Computed values

At the r2SCAN+rVV10 level, a loss peak (mostly the O-H stretch of hydrogen-bonded OH bonded to Si) in the infrared difference spectrum (after less before, reacting groups only, field normal to the surface, 20 cm-1 line width) of the step O-H* + SiMe3(OMe) → O-SiMe2(OMe)* + CH4 on amorphous SiO₂ slab bearing 4.1 OH per square nanometer of surface (supercell cross-section 1.5 nm²) (remark: such values missed their lab check in r2SCAN+rVV10; one small patch, and a learned potential made the glass; the product may have lower forms) shows an ω_harm of 3513 cm⁻¹.